ωB97M-V//r2SCAN+rVV10 predicts that CO2 adsorbed on the hydroxylated (010) surface of β-Ga2O3 bearing 5.8 terminal OH/nm² and 5.8 bridging OH/nm² (coverage 0.73 per nm², intact) (remark: not checked against measurements) has an adsorption energy, defined as E(adsorbate/surface) − E(surface) − E(free adsorbate) of -0.40 eV.
rev-vdW-DF2 gives the band of the Si-N stretch of NH bonded to Hf and Si (mixed with the rock of NH2 bonded to Si; one mode per cell) at the reacting site after the step N-H* + HfCp(NMe2)3 → N-Hf(C5H5)(NMe2)2* + HNMe2 on β-Si3N4(0001) with surface densities of 6.0 nm⁻² for NH2 and 6.0 nm⁻² for NH (1.5 nm² cell) (remark: such values missed their lab check in r2SCAN+rVV10; the product may have lower forms) a harmonic frequency of 872 cm-1.
HSE06 on r2SCAN+rVV10 geometries gives γ-InSe in space group R3m with P on 3.12% of its Se sites, N(P) = 5.3×10²⁰ cm⁻³ (bulk layered crystal, periodic array of neutral dopants, site beside 3 In (in its layer's lower half, along z), at the undoped r2SCAN+rVV10 lattice, site symmetry 3m, no spin-orbit coupling) (remark: not checked against measurements; another form is close in energy, and other methods may prefer it) a Fermi level position below the valence band maximum of 0.292 eV and a conduction band edge energy measured from the Fermi level of 1.273 eV.
r2SCAN predicts that interstitial oxygen near the interface between HfSiO4 and Si(001) (0.8 Å into the Si from interface 2, the lower (001) face of Si against HfSiO4, bonded to 2 Si at charge 0, bonded to 1 Hf + 1 Si at charge -2) (remark: one site in one model; shallow levels aren't counted) has a charge state of lowest formation energy over the whole Si band gap of 0.00 e.
HSE06 gives interstitial vanadium in zinc blende Si0.5Ge0.5 (space group F-43m) (an ordered alloy, charge 0, spin 1/2, about C3v symmetry, nucleus: Ge with 4 Si at 2.40 to 2.48 Å and 1 V at 2.78 Å, 2.78 Å from the atom with the most spin, mean of 3 alike) (remark: the ground state is unsure; the isotropic part lacks core polarization) a ⁷³Ge Fermi contact hyperfine interaction of -1.31 MHz and a b(⁷³Ge) (hyperfine tensor with A∥ = a + 2b) of -2.77 MHz.
RPBE predicts that Co diffusion along the coincidence interface between Cu (111) and the O-terminated (0001) face of α-quartz SiO2 (matched at 4:1 surface cells, rotated by 0°, SiO2 strained by 2.8% and 2.8%) (remark: the same calculation in r2SCAN missed its lab check; an idealized interface) has an energy penalty for substitutional occupancy by Co relative to its most stable state there of 0.00 eV, a ΔE(Co_Cu–V_Cu) vs. the lowest-energy Co configuration there of 0.36 eV and a ΔE of the Co interstitial or interstitialcy vs. the most stable Co configuration there of 0.86 eV.
HSE06 ΔSCF on r2SCAN geometries gives an O atom (neighbours Ga at 1.83 Å (which has 3 O), Ga at 1.98 Å (5 O), Ga at 2.07 Å (5 O); 2.87 Å from the defect) at an O vacancy (charge 0; the missing O was bonded to 2 Ga and 1 Zn; nearest metals Ga at 1.5 Å, Ga at 1.6 Å, Zn at 1.6 Å, Zn at 3.7 Å and Ga at 3.8 Å) in a-GaZnO (Ga:Zn = 2:1) (remark: not checked against measurements; a learned potential made the glass) an O 1s chemical shift in binding energy, referenced to the average of all O sites in the defect-free film of -0.73 eV.
RPBE ΔSCF on r2SCAN+rVV10 geometries gives a C atom (in CO; bonded to O, and to 3 Cu of the surface) of the adsorbed product of the step Ni(CO)4 → Ni(CO)3* + CO* on pristine Cu(111) (coverage 1.14 per nm²) (remark: its lab check passed, but had no case like this; the product may have lower forms) a BE(C 1s) relative to the Fermi edge with single-line experimental calibration of 285.52 eV.